| crystal | space group | functional | result |
|---|---|---|---|
| LiSbPo₂ | C2/c, #15 | r²SCAN+rVV10 | volume-normalised absorption cross-section of a small spherical particle in water over 400–700 nm 16 μm²/μm³; volume-normalised absorption cross-section of a small spherical particle in water over 700–1350 nm 3.3 μm²/μm³ |
| Zr₂Pd₃Au | P4mm, #99 | r2SCAN | Zr 4d orbital occupancy per atom 2.9; centre of gravity of the occupied Zr 4d states with respect to the Fermi energy -2.61 eV; Pd 4d orbital occupancy per atom 9.2; centre of gravity of the occupied Pd 4d states with respect to the Fermi energy -3.19 eV; Au 5d orbital occupancy per atom 9.5; centre of gravity of the occupied Au 5d states with respect to the Fermi energy -5.17 eV |